At the r²SCAN+rVV10 level, GdDySe<sub>2</sub>I<sub>2</sub> (Pmm2) shows a volume of 35.4 Å³/atom.

At the r²SCAN level, Ti4Al2CO (P-3m1) shows a states at the Fermi level per eV per atom of its element (Ti 3d) of 0.69, a states at the Fermi level per eV per atom of its element (Al 3p) of 0.085, a states at the Fermi level per eV per atom of its element (C 2p) of 0.026 and a states at the Fermi level per eV per atom of its element (O 2p) of 0.15.

According to r²SCAN, CsFe<sub>2</sub>Se<sub>3</sub> (Cmcm) has a mean spins with what they induce (Fe) of 3.77 μB.

According to HSE06, KCrH<sub>4</sub> (P-1) has a theoretical least direct gap of 4.33 eV.

At the r²SCAN level, Mg<sub>3</sub>Pd<sub>2</sub>Cu (Cmmm) shows a nearest neighbours (Mg–Pd) of 2.71 Å and a nearest neighbours (Mg–Cu) of 2.73 Å.

At the r²SCAN level, BaPd2Si (Cmcm) shows a resistivity times mean free path along worst axis of 114 ×10⁻¹⁶ Ω m².

According to r²SCAN+rVV10, Ba<sub>4</sub>Bi<sub>5</sub>As<sub>2</sub> (P2/m) has a states at the Fermi level per eV per atom of its element (Ba 5d) of 0.18, a states at the Fermi level per eV per atom of its element (Bi 6s) of 0.024, a states at the Fermi level per eV per atom of its element (Bi 6p) of 0.51, a states at the Fermi level per eV per atom of its element (As 4s) of 0.035 and a states at the Fermi level per eV per atom of its element (As 4p) of 0.25.

According to r²SCAN+U, Rb4NpI7 (C2/m) has a sizes of spin moments (with spin-orbit coupling, Np) of 3.73 μB and a net spin moment (with spin-orbit coupling) of 3.89 μB per formula unit.

According to r²SCAN, La<sub>2</sub>ScSi<sub>2</sub> (P4/mbm) has an absorption of a small sphere in water (400 to 700 nm) of 16 μm²/μm³ and an absorption of a small sphere in water (700 to 1350 nm) of 5.1 μm²/μm³.

According to r²SCAN, Sc<sub>5</sub>Mg<sub>4</sub> (P6<sub>3</sub>/mcm) has a colour CIELAB (L*) of 78, a colour CIELAB (a*) of -2, a colour CIELAB (b*) of 6 and a colour CIELAB (C*) of 6.

According to r²SCAN+rVV10, Na<sub>3</sub>CeNp<sub>2</sub>Te<sub>6</sub> (C2/m) has a magnetic moment of 0.75 μB/atom.

According to r²SCAN, CaScB<sub>4</sub> (P6/mmm) has a nearest neighbours (B–B) of 1.84 Å, a nearest neighbours (Sc–B) of 2.52 Å and a nearest neighbours (Ca–B) of 2.76 Å.

At the r²SCAN level, the 193Ir Mössbauer spectrum of CuIrF<sub>6</sub> (C2/c) shows an isomer shift against Ir metal (Ir) of -1.77 mm/s.

According to r²SCAN, Y<sub>2</sub>MgRh<sub>2</sub> (Immm) has a wavelength (dip in reflectance) of 480 nm and a reflectance (dip in reflectance) of 45 %.

At the r²SCAN level, Ca<sub>2</sub>Ir<sub>2</sub>Al<sub>3</sub> (C2/m) shows a mean Bader charge (Ca) of 1.37 e, a mean Bader charge (Ir) of -3.59 e and a mean Bader charge (Al) of 1.48 e.

According to r²SCAN, Ba<sub>5</sub>Ga<sub>3</sub>Al<sub>2</sub>Sn (P-6m2) has an interband ε2 (0.5 eV) of 12, an interband ε2 (0.75 eV) of 14, an interband ε2 (1 eV) of 19, an interband ε2 (1.25 eV) of 26, an interband ε2 (1.5 eV) of 25 and an interband ε2 (2 eV) of 19.